First-principles data

Formula; System; Theory; Remark; Zero-point-corrected log10 of the reverse reaction rate in s⁻¹ at 125 °C; Zero-point-corrected log10 of the reverse reaction rate in s⁻¹ at 400 °C
Si₂Ge≡Ge• centre near the SiO2/relaxed Si0.25Ge0.75(001) interface; 0.9 Å into the Si0.25Ge0.75 from interface 1, total charge 0, reaction: Ge-H + H2O → Ge-OH + H2; r2SCAN + transition-state theory with a kT/h prefactor; "one path at one site in one model; an end point may not be fully relaxed; the products have a lower arrangement; not checked against measurements"; 0.5; 5.8
dangling bond on an N atom bonded to three Ga, near the Al2SiO5–GaN(0001) interface; 1.1 Å into the GaN from interface 2, the N face, (000-1), of GaN against Al2SiO5, total charge +1, reaction: among the atoms of N-H + H on an anion, a step that breaks N-H and O-H and forms N-H and O-H; HISS + transition-state theory with a kT/h prefactor; "one path at one site in one model; a more direct path may be much lower; more than one step, with one saddle converged; not checked against measurements"; -9.9; -0.3
an O vacancy near the interface of amorphous SiO2 on β-Ga2O3(-201); 6.1 Å into the β-Ga2O3 from interface 1, total charge 0, reaction: the O vacancy + H2 → 2 H on its cations; HSE06 + transition-state theory with a kT/h prefactor; "one path at one site in one model; the H2 is bound to the site; not checked against measurements"; -8.1; 0.7
Si₂Ge≡Ge• centre near the SiO2/relaxed Si0.75Ge0.25(001) interface; 1.4 Å into the Si0.75Ge0.25 from interface 1, total charge 0, reaction: Ge• + H2O → Ge-OH + H; RPBE + transition-state theory with a kT/h prefactor; "one path at one site in one model; the released atom ends up bonded, not free; more than one step, with one saddle converged; the products have a lower arrangement; not checked against measurements"; 6.4; 9.3
regular Si-N bond near the nitrided SiO2/4H-SiC interface on the polar faces; 0.3 Å into the amorphous SiO2 from interface 1, the Si face, (0001), of 4H-SiC against nitrided SiO2, total charge 0, reaction: among the atoms of Si-N + HCl, a step that breaks Si-C and Cl-H and forms Si-Cl, Si-C and N-H; r2SCAN + transition-state theory with a kT/h prefactor; "one path at one site in one model; a more direct path may be much lower; more than one step, with one saddle converged; not checked against measurements"; -9.5; -0.1
V_O defect in the vicinity of the interface between Al2O3 and the As-terminated (001) surface of In0.5Ga0.5As; 1.8 Å into the amorphous Al2O3 from interface 1, the upper As-terminated (001) face of In0.5Ga0.5As against Al2O3, total charge 0, reaction: the O vacancy + H2 → 2 H on its cations; r2SCAN+rVV10 + transition-state theory with a kT/h prefactor; "one path at one site in one model; not checked against measurements"; -10.0; -0.4
dangling bond on a silicon atom with two Si and one O nearest neighbors, in the vicinity of the HfSiO4/Si(001) interface; 0.6 Å into the Si from interface 2, the lower (001) face of Si against HfSiO4, total charge +1, reaction: Si-H → bare Si + H in a nearby bond; HISS + transition-state theory with a kT/h prefactor; "one path at one site in one model; the products have a lower arrangement; the same calculation in HSE06 missed its lab check"; 6.1; 9.1
near-interface Ge dangling bond backed by three Ge, GeO2 on Ge(001); 1.5 Å into the Ge from interface 2, total charge -1, reaction: Ge-H → bare Ge + H in a nearby bond; HSE06 + transition-state theory with a kT/h prefactor; "one path at one site in one model; the bonds that change differ from those named; the products have a lower arrangement; not checked against measurements"; 10.7; 11.8
near-interface Si dangling bond (back bonds: 2 N, 1 O) in Si4O5N2 on Si(001); 1.9 Å into the amorphous Si4O5N2 from interface 1, total charge 0, reaction: Si-H + H2S → Si-SH + H2; r2SCAN+rVV10 + transition-state theory with a kT/h prefactor; "one path at one site in one model; an end point may not be fully relaxed; the products have a lower arrangement; not checked against measurements"; -12.5; -1.9
SiO2 on Si(001) (model 3); Si dangling bond (backed by three Si, a model of the Pb1 centre) near the interface, 1.0 Å into the Si from interface 1, total charge -1, reaction: Si-H → bare Si + H in a nearby bond; HISS + transition-state theory with a kT/h prefactor; "one path at one site in one model; the bonds that change differ from those named; the same calculation in HSE06 missed its lab check"; 10.8; 11.9
an O vacancy near the interface of SiO2 on relaxed Si0.5Ge0.5(001); 0.1 Å into the Si0.5Ge0.5 from interface 1, total charge 0, reaction: Si-Si + H2 → Si-H + H-Si; r2SCAN + transition-state theory with a kT/h prefactor; "one path at one site in one model; not checked against measurements"; -7.4; 1.1
near-interface O vacancy in Al2O3/Si(001); 0.5 Å into the amorphous Al2O3 from interface 2, the lower (001) face of Si against Al2O3, total charge +1, reaction: H in the O vacancy → the vacancy + H on a nearby anion; HSE06 + transition-state theory with a kT/h prefactor; "one path at one site in one model; the products have a lower arrangement; not checked against measurements"; -7.1; 1.3
dangling bond on a silicon atom with two Si and one O nearest neighbors, in the vicinity of the HfO2/Si(001) interface; 0.4 Å into the Si from interface 1, the upper (001) face of Si against HfO2, total charge 0, reaction: Si• + NH3 → Si-NH2 + H; HISS + transition-state theory with a kT/h prefactor; "one path at one site in one model; the bonds that change differ from those named; the released atom ends up bonded, not free; the products have a lower arrangement; not checked against measurements"; 7.1; 9.7
dangling bond on a germanium atom with two Ge and one O nearest neighbors, in the vicinity of the HfO2/Ge(001) interface; 0.4 Å into the Ge from interface 2, the lower (001) face of Ge against HfO2, total charge -1, reaction: Ge-H + H in a bond of the channel → bare Ge + H2; HISS + transition-state theory with a kT/h prefactor; "one path at one site in one model; the bonds that change differ from those named; may include a change elsewhere in the stack; the products have a lower arrangement; not checked against measurements"; -5.3; 2.4
oxygen vacancy near the a-HfO2/a-SiO2 interface (model 2); 1.2 Å into the amorphous SiO2 from interface 1, total charge 0, reaction: Si-Si + H2 → Si-H + H-Si; r2SCAN+rVV10 + transition-state theory with a kT/h prefactor; "one path at one site in one model; an end point may not be fully relaxed; may include a change elsewhere in the stack; the products have a lower arrangement; not checked against measurements"; -10.5; -0.7
a Si dangling bond (backed by two N and one O) near the interface of Si2N2O on Si(001); 3.4 Å into the amorphous Si2N2O from interface 2, total charge 0, reaction: Si• + HF → Si-F + H; RPBE + transition-state theory with a kT/h prefactor; "one path at one site in one model; the released atom ends up bonded, not free; an end point may not be fully relaxed; more than one step, with one saddle converged; not checked against measurements"; -8.4; 0.5